crystal; symmetry; case; functional; remark; result
MnPt2Al intermetallic; P4/mmm, No. 123; (110) facet, film thickness 12.1 Å; HSE06; not the ground state; work function 4.7 eV
tantalum osmium antimonide TaOsSb; -; (110) surface slab, about 13 Å thick, orientation given in the ordered crystal's axes, with bismuth in place of the outermost antimony; PBEsol; -; calculated band gap 0.0 eV
silver bismuth indium sulfide Ag2BiInS4; Pmn21, No. 31; Sn_In, 1 of 4 replaced; AM05; doubtful: the moment doesn't fit the electron count, so bands are partly filled on this k-mesh; "net spin magnetic moment per cell 0.561 μB; largest atomic spin magnetic moment 0.096 μB"
molybdenum nitride Mo2N3; Cm, No. 8; neutral C_i, 30-atom host supercell; OFR2; -; "net spin magnetic moment per cell 0.000 μB; largest atomic spin magnetic moment 0.000 μB"